DFT results

Q: What does HSE06 on r2SCAN geometries give for a Ga atom (bonded to 4 O at 1.83 to 1.87 Å) (the 3rd highest in coupling of 3 such) in amorphous Ga2O3 (defect-free, quenched sample 4) (remark: such values missed their lab check; a learned potential made the glass)?
A: The quadrupole coupling C_Q of ⁷¹Ga is 12.5 MHz.

Q: What does r2SCAN meta-GGA give for a Ga atom (bonded to 5 O at 1.86 to 2.06 Å) in amorphous Ga-Zn-O with Ga:Zn = 1:1 (melt-quench model no. 2, without defects) (remark: such values missed their lab check; a learned potential made the glass)?
A: The quadrupole coupling C_Q of ⁷¹Ga is 24.0 MHz and the field-gradient asymmetry η is 0.09.

Q: What does r2SCAN meta-GGA give for a Ga atom (bonded to 4 O; 3.24 Å from the defect) at interstitial H (charge +1; as a hydroxyl; nearest metals Zn at 2.4 Å, In at 2.6 Å, In at 2.9 Å, In at 3.1 Å and Ga at 3.2 Å) in underdense amorphous InGaZnO4 of density 5.24 g/cm³ (remark: such values missed their lab check; a learned potential made the glass)?
A: The quadrupole coupling C_Q of ⁷¹Ga is -25.3 MHz and the field-gradient asymmetry η is 0.46.

Q: What does r2SCAN meta-GGA give for a Ga atom (bonded to 4 O; 2.46 Å from the defect) at an O vacancy holding two H (charge +2; as one H on metal and a hydroxyl; the missing O was bonded to 1 Ga and 3 Zn; nearest metals Ga at 1.7 Å, Zn at 2.0 Å, Zn at 2.1 Å, Zn at 2.4 Å and Ga at 3.3 Å) in amorphous indium gallium zinc oxide with an atomic ratio of In:Ga:Zn = 1:3:6 (remark: such values missed their lab check; a learned potential made the glass; includes a lasting rearrangement of the glass)?
A: The quadrupole coupling C_Q of ⁷¹Ga is 19.3 MHz and the field-gradient asymmetry η is 0.59.

Q: What does LAK on r2SCAN geometries give for a Ga atom (bonded to 4 O; 2.50 Å from the defect) at interstitial H (charge -1; as H on metal; nearest metals In at 1.9 Å, In at 1.9 Å, Ga at 2.5 Å, Ga at 2.6 Å and In at 3.2 Å) in amorphous In-Ga-O with In:Ga = 2:1 (remark: such values missed their lab check; a learned potential made the glass; usually not the lowest form at this charge; includes a lasting rearrangement of the glass)?
A: The quadrupole coupling C_Q of ⁷¹Ga is 30.9 MHz.

Task: estimate the r2SCAN meta-GGA result for a Ga atom (bonded to 4 O; 2.86 Å from the defect) at an O vacancy holding one H (charge -1; as H on metal; the missing O was bonded to 2 Ga and 1 Zn; nearest metals Ga at 1.2 Å, Ga at 1.8 Å, Zn at 2.5 Å, Ga at 3.3 Å and Ga at 3.3 Å) in amorphous Ga-Zn oxide (Ga:Zn = 5:1) (remark: such values missed their lab check; a learned potential made the glass; metals trap two of the electrons, and in HSE06 such forms are almost never as stable as charge +1).
Answer: quadrupole coupling C_Q of ⁷¹Ga 28.3 MHz and field-gradient asymmetry η 0.52

Task: estimate the HSE06 on r2SCAN geometries result for a Ga atom (bonded to 5 O; to 4 O without the defect; 3.74 Å from the defect) at interstitial H (charge -1; as H on metal; nearest metals Ga at 1.7 Å, Ga at 1.8 Å, Ga at 3.2 Å, Ga at 3.3 Å and Ga at 3.6 Å) in amorphous Ga-Zn-O with Ga:Zn = 2:1 (remark: such values missed their lab check; a learned potential made the glass; usually not the lowest form at this charge; includes a lasting rearrangement of the glass).
Answer: quadrupole coupling C_Q of ⁷¹Ga 12.6 MHz

Task: estimate the LAK on r2SCAN geometries result for a Ga atom (bonded to 4 O; 3.29 Å from the defect) at an O vacancy holding two H (charge 0; as two H on metals; the missing O was bonded to 1 In, 1 Ga and 2 Zn; nearest metals Zn at 1.7 Å, Ga at 1.9 Å, Zn at 2.3 Å, In at 2.4 Å and Zn at 3.5 Å) in amorphous In-Ga-Zn oxide (In:Ga:Zn = 1:3:2) (remark: such values missed their lab check; a learned potential made the glass).
Answer: quadrupole coupling C_Q of ⁷¹Ga 8.6 MHz

Q: What does LAK on r2SCAN geometries give for a Ga atom (bonded to 4 O at 1.81 to 1.85 Å) in amorphous indium gallium zinc oxide with an atomic ratio of In:Ga:Zn = 1:4:1 (melt-quench model no. 2, without defects) (remark: such values missed their lab check; a learned potential made the glass)?
A: The quadrupole coupling C_Q of ⁷¹Ga is 14.9 MHz.

Q: What does HSE06 on r2SCAN geometries give for a Ga atom (bonded to 4 O; 3.17 Å from the defect) at an O vacancy holding one H (charge -1; as H on metal; the missing O was bonded to 2 Ga and 1 Zn; nearest metals In at 1.8 Å, Zn at 2.1 Å, Ga at 2.7 Å, In at 3.0 Å and Ga at 3.1 Å) in amorphous indium gallium zinc oxide with an atomic ratio of In:Ga:Zn = 1:1:2 (remark: such values missed their lab check; a learned potential made the glass; it may ionize in a larger cell; metals trap two of the electrons, and in HSE06 such forms are almost never as stable as charge +1)?
A: The quadrupole coupling C_Q of ⁷¹Ga is -12.9 MHz.

Q: What does r2SCAN meta-GGA give for a Ga atom (bonded to 4 O; 2.40 Å from the defect) at interstitial H (charge +1; as a hydroxyl; nearest metals Ga at 2.4 Å, In at 2.5 Å, Ga at 2.7 Å, Ga at 2.8 Å and In at 3.2 Å) in amorphous indium gallium zinc oxide with an atomic ratio of In:Ga:Zn = 2:2:1 (remark: such values missed their lab check; a learned potential made the glass)?
A: The quadrupole coupling C_Q of ⁷¹Ga is -20.5 MHz and the field-gradient asymmetry η is 0.56.

Q: What does LAK on r2SCAN geometries give for a Ga atom (bonded to 5 O; 3.69 Å from the defect) at an O vacancy (charge 0; the missing O was bonded to 3 Ga; nearest metals Ga at 1.5 Å, Ga at 1.8 Å, Ga at 2.1 Å, Ga at 3.2 Å and Ga at 3.5 Å) in amorphous In-Ga-O with In:Ga = 1:5 (remark: such values missed their lab check; a learned potential made the glass)?
A: The quadrupole coupling C_Q of ⁷¹Ga is -14.9 MHz.